{"formula": "a-SiO2 with a surface OH coverage of 4.1 per nm²", "case": "WF6 adsorbed on a full inhibitor layer of (dimethylamino)trimethylsilane (bound by SiMe3(NMe2) + H* → SiC3H9* + C2H7N; 2.8 per nm²), less one molecule per cell,, simulation cell cross-section 1.45 nm²", "xc": "rev-vdW-DF2//r2SCAN+rVV10", "remark": "not checked against measurements; one patch of a glass that a learned potential made; the slab has a lower form", "non-dissociative adsorption energy (negative if bound) [eV]": -0.31}
{"formula": "C substituting for Si at the Σ11 (113)[1-10] symmetric tilt grain boundary in fluorite CoSi2", "case": "1.07 solute atoms per nm²", "xc": "LAK + Landauer transport", "remark": "the same calculation in r2SCAN missed its lab check on pure metals' clean boundaries", "additional specific resistance due to the solute [fΩ m²]": 0.080, "specific resistance [fΩ m²]": 2.13, "1 − T̄ (T̄ = mean electron transmission probability) [%]": 62.8, "Landauer conductance per unit cross-sectional area [×10¹⁵ S/m²]": 0.2950}
{"formula": "near-interface oxygen vacancy in a-HfO2/a-Al2O3", "case": "1.0 Å from interface 2 in a-Al2O3, coordinated by 2 Al and 1 Hf, EF at the a-HfO2 VBM, chemical potential referenced to O2 molecules", "xc": "HISS", "remark": "one site in one model; not converged with the cell's size; a lower structure may be missing; not checked against measurements", "defect formation energy E_f for q = +2 [eV]": -2.10}
{"formula": "gaseous N2H⁻", "case": "in loosely held pieces, anion of: diazenyl radical", "xc": "ωB97M-V//ωB97X-D3(BJ)", "ground-state multiplicity": 1}
{"formula": "wurtzite aluminium nitride", "sg": "P6_3mc", "case": "Va_N-H_i complex, lowest-energy configuration for each charge state", "xc": "DD-r2SCAN", "remark": "not checked against measurements", "relaxation volume in charge state 0 [Å3]": 1.7, "strain derivative of the formation energy in charge state 0 under tensile biaxial strain in the (001) plane [meV/%]": -21, "strain derivative of the defect formation energy for uniaxial stress along [100] (tensile strain positive), charge state 0, minimum over defect orientations [meV/%]": -15, "strain sensitivity of the defect formation energy under [100] uniaxial tensile stress, signed maximum over orientations (q = 0) [meV/%]": -4}
{"formula": "the reaction Ru(cyclo[C(CH2CH2)CHCHCHCHCH])* → Ru* + cyclo[C(CH2CH2)CHCHCHCHCH]* on Ru(10-15)", "xc": "rev-vdW-DF2", "remark": "this method puts whole depositions too far uphill", "ΔE_rxn (species adsorbed separately) [eV]": 0.23}
{"formula": "H-terminated InP(001)-(2×2)", "case": "neutral Si atom on P's site, dimers with one H each, 1.39 nm² simulation cell", "xc": "RPBE//r2SCAN+rVV10", "remark": "r2SCAN+rVV10 missed its lab check", "segregation energy from the ninth atomic layer to the top atomic layer (a covered site) (negative if favourable) [eV]": -0.96, "segregation energy from the ninth atomic layer to the top atomic layer (a threefold site next to one anion) (negative if favourable) [eV]": -0.39, "segregation energy from the ninth atomic layer to the third atomic layer (negative if favourable) [eV]": -0.60, "segregation energy from the ninth atomic layer to the fifth atomic layer (negative if favourable) [eV]": -0.10, "segregation energy from the ninth atomic layer to the seventh atomic layer (negative if favourable) [eV]": -0.09}
{"formula": "ZrO2 in the polar orthorhombic Pca2_1 phase", "case": "monodomain (011) film at a biaxial strain of -1%, Voigt axes set with 1 on the long axis and 3 on the polarization vector counted from the fluorite structure", "xc": "LDA", "remark": "not checked against measurements", "piezoelectric stress constant e33 [C/m²]": -1.87, "piezoelectric stress constant e31 [C/m²]": -0.97, "piezoelectric stress constant e32 [C/m²]": -1.64, "piezoelectric stress constant e15 [C/m²]": -0.11, "piezoelectric stress constant e24 [C/m²]": 0.83}
{"formula": "fifth intermediate in the aqueous oxidation of the Ge-Si bond of Ge(OH)2F-SiH3 (a cluster model of SiGe) by HO2⁻", "case": "3 further explicit waters, etchant at 1 mol/L, multistep oxidation; at this point: with the bond broken and nothing in its place", "xc": "B3LYP-D4/C-PCM", "r(Ge–Si_leaving) [angstrom]": 4.359}
{"formula": "tetragonal (P42/nmc) ZrO2 with Al on 9.38% of the cation sites and V on 9.38% of the cation sites", "case": "stress-free, one quasi-random Zr26Al3V3O64 cell", "xc": "r2SCAN+rVV10", "remark": "not checked against measurements; the tetragonal cell is distorted, and is tetragonal only on average; the cell is held, and may deform if free", "average high-frequency dielectric constant ε∞": 5.14}
{"formula": "Co (cobalt metal)", "sg": "P6_3/mmc", "case": "randomly placed P atoms on Co sites, concentration of 6.2 per 100 lattice sites, magnetic moments initialized parallel", "xc": "LDA on PBEsol geometries", "average local moment magnitude [μ_B]": 1.29, "maximum absolute atomic magnetic moment [μ_B]": 1.53}
{"formula": "(31-40)-plane 180° domain wall of wz-AlP", "case": "stepped IDB* (a kink each 3½ cells), propagating through movement of those kinks, under -3% c-plane biaxial strain", "xc": "r2SCAN+rVV10", "remark": "not checked against measurements; small changes of the gap are unreliable", "calculated energy band gap (of a single domain, on the supercell's k-mesh) [eV]": 2.10, "calculated energy band gap (with the walls, on the supercell's k-mesh) [eV]": 2.14, "ΔE_VBM relative to a single domain [eV]": -0.03, "ΔEc relative to a single domain [eV]": 0.01}
{"formula": "theta-aluminum(III) oxide", "sg": "C2/m", "case": "Hf_Al-Si_Al complex, charge 0, Cs symmetry, atom: the defect's Si, with 4 O as neighbours", "xc": "r²SCAN", "on-site IFC along the stiffest principal axis (rest of the lattice fixed) [eV/Å²]": 28.5, "second-largest eigenvalue of the single-atom Hessian (all other atoms frozen) [eV/Å²]": 25.5, "smallest eigenvalue of the on-site force-constant matrix with all other atoms held fixed [eV/Å²]": 25.0}
{"formula": "gas-phase EI fragmentation pathway InOCl + e⁻ → InO + Cl⁺ + 2e⁻", "xc": "PBE0-D3(BJ)//ωB97X-D3(BJ)", "remark": "not checked against measurements", "minimum energy thermochemically required for the reaction at 0 K [eV]": 16.11}
{"formula": "water-solvated [MoF2(OH)(H2O)3] complex", "case": "spin-3/2 octahedral complex", "xc": "B3LYP-D4/C-PCM with no outer waters", "internuclear distance between the most positively charged H and the O bonded to it [angstrom]": 0.972, "ZPE [kJ mol⁻¹]": 234.1, "Mo coordination number": 6}
{"formula": "a-TiO2 with a surface OH coverage of 4.1 per nm²", "case": "reaction OH* + aniline → NHPh* + H2O, in-plane cell area 1.46 nm², pressure of the gas 10 Pa", "xc": "transition-state theory on ωB97M-V//r2SCAN+rVV10", "remark": "r2SCAN+rVV10 missed its lab check on sticking probabilities; one patch of a glass that a learned potential made", "base-10 logarithm of the per-site net rate in s⁻¹ at 150 °C, assuming no competing reactions": -1.2, "base-10 logarithm of the per-site net rate in s⁻¹ at 250 °C, assuming no competing reactions": -0.1, "base-10 logarithm of the per-site net rate in s⁻¹ at 350 °C, assuming no competing reactions": -0.2, "base-10 logarithm of the per-site net rate in s⁻¹ at 450 °C, assuming no competing reactions": -0.3}
{"formula": "amorphous oxide with a metal composition of In:Ga:Zn = 2:3:1", "case": "O atom (neighbours Ga at 1.90 Å (which has 3 O), Ga at 1.93 Å (5 O), In at 2.32 Å (3 O), In at 2.33 Å (5 O); 2.24 Å from the defect) at an O vacancy holding one H (charge -1; as H on metal; the missing O was bonded to 2 In and 1 Ga; nearest metals Ga at 1.8 Å, In at 2.2 Å, In at 2.2 Å, Ga at 3.4 Å and In at 3.5 Å)", "xc": "r²SCAN", "remark": "such values missed their lab check; a learned potential made the glass; it may ionize in a larger cell; metals trap two of the electrons, and in HSE06 such forms are almost never as stable as charge +1; includes a lasting rearrangement of the glass", "nuclear quadrupole coupling constant C_Q of ¹⁷O [MHz]": 2.92, "EFG tensor asymmetry": 0.11}
{"formula": "wurtzite AlN with 8.33% Ca and 8.33% Si on the cation sublattice", "case": "(0001)-oriented film at -2% biaxial strain, single Al40Ca4Si4N48 special quasirandom structure, monodomain", "xc": "LDA", "remark": "not checked against measurements", "stiffness coefficient C11 [GPa]": 377, "stiffness coefficient C12 [GPa]": 160, "stiffness coefficient C13 [GPa]": 120, "stiffness coefficient C33 [GPa]": 373, "stiffness coefficient C44 [GPa]": 89}
{"formula": "gas-phase dissociative electron attachment e⁻ + SiH2(NsBu2) → SiH2 + NsBu2⁻", "xc": "B2GP-PLYP-D3(BJ)//ωB97X-D3(BJ)", "remark": "not checked against measurements", "minimum energy thermochemically required for the reaction at 0 K [eV]": 2.15}
{"formula": "pristine (100) surface of TiN", "case": "reaction Hf(NMe2)4 → C8H23HfN4* + H* (by C-H scission, on the surface's metal atoms; Hf(NMe2)4 = tetrakis(dimethylamido)hafnium) at a full inhibitor layer of acetic acid (bound by AcOH → C2H3O2* + ½ H2; 5.6 per nm²), simulation cell cross-section 1.78 nm²", "xc": "optB88-vdW//r2SCAN+rVV10", "remark": "not checked against measurements; from a constrained structure, not a true saddle; its electronic state is in doubt", "activation barrier from the adsorbed state [eV]": 3.10}
{"formula": "elementary step CH2NC* + * → CH2* + CN* on W(110)", "xc": "harmonic transition-state theory on rev-vdW-DF2", "remark": "this method missed its lab check on barriers", "lg(k_fwd/s⁻¹) at 200 °C": 8.0, "lg(k_fwd/s⁻¹) at 300 °C": 8.9, "lg(k_fwd/s⁻¹) at 400 °C": 9.6, "lg(k_rev/s⁻¹) at 300 °C, site-normalised, unit coverages": -4.8}
{"formula": "Mo(C6H6)2 on β-Si3N4(0001) (6.0 F/nm², 6.0 NH/nm²)", "case": "0.67 intact molecules per nm²", "xc": "r2SCAN+rVV10", "nearest nonbonded approach of adsorbate H to surface F [angstrom]": 2.32, "largest Mo-C bond length change upon adsorption [angstrom]": 0.015}
{"formula": "surface-bound Al(CH3)ClI on aluminum-terminated Al3Ta(110)", "xc": "detailed balance with unit sticking on r2SCAN+rVV10//rev-vdW-DF2", "remark": "the same calculation in rev-vdW-DF2 missed its lab check on binding energies", "log10(kd/s⁻¹) for desorption at 200 °C": -5.3, "log10(kd/s⁻¹) for desorption at 300 °C": -1.3, "log10(kd/s⁻¹) for desorption at 400 °C": 1.4}
{"formula": "isolated neutral Sc–Re atom pair", "case": "lowest electronic state found, relative to the separated-atom limit", "xc": "scalar-relativistic CCSD(T)", "remark": "not checked against measurements; lacks spin-orbit coupling, which matters here", "E_int at R = 1.6 Å [eV]": 4.263, "E_int at R = 2 Å [eV]": -0.785}